Simulation summary

At the SevenNet-0 (machine-learned potential) level, TaRuNi4 [F-43m] shows a cell volume per atom of 12.3 A^3/atom.
At the PET-OMat-S (machine-learned potential) level, the iron aluminum germanide Fe2AlGe [I4/mmm, no. 139] shows a cell volume per atom of 11.8 A^3/atom.